Calculated properties

Crystal	Case	Functional	Remark	Result
O vacancy with added S near the amorphous Al<sub>2</sub>O<sub>3</sub>/amorphous InGaZnO<sub>4</sub> interface	1.5 Å into the amorphous InGaZnO4 from interface 1	DFT-r2SCAN	one site in one model; a nearby site is lower; a lower state of another sort isn't counted; a lower structure may be missing; not checked against measurements	passivation reaction energy (negative if exothermic) exchanging atoms with orthorhombic S8 (Fermi level at mid-gap of amorphous InGaZnO4) 0.00 eV; energy of the passivation reaction with H<sub>2</sub>S that releases H<sub>2</sub> (negative = exothermic), E<sub>F</sub> at midgap of amorphous InGaZnO<sub>4</sub> 0.28 eV
O vacancy with added S near the amorphous Al<sub>2</sub>O<sub>3</sub>/amorphous InGa<sub>3</sub>Zn<sub>2</sub>O<sub>8</sub> interface	0.7 Å into the amorphous Al2O3 from interface 1	HISS	one site in one model; a lower structure may be missing; includes a wider rearrangement of the stack; an unsure charge correction; its depth differs with its charge; not checked against measurements	passivation reaction energy (negative if exothermic) exchanging atoms with orthorhombic S8 (Fermi level at mid-gap of amorphous InGa3Zn2O8) -0.36 eV; energy of the passivation reaction with H<sub>2</sub>S that releases H<sub>2</sub> (negative = exothermic), E<sub>F</sub> at midgap of amorphous InGa<sub>3</sub>Zn<sub>2</sub>O<sub>8</sub> 0.14 eV